Computed values

Crystal  Case  Method  Remark  Free-surface segregation energy from a substitutional site in bulk NiSi<sub>2</sub> (negative if bound), solute on the NiSi<sub>2</sub> fracture surface [eV]
S substituting for Si at the coincidence interface of Si-terminated NiSi2(111) with N-terminated TiN(111)  one solute atom per 0.88 nm², matched at 7:12 surface cells, rotated by 10.9°, TiN strained by -2.8% and -2.8%  DFT (r2SCAN)  not checked against measurements; an idealized interface, with no sites tried inside the TiN; the fracture surfaces are metastable; the conductor would break within itself first  -3.16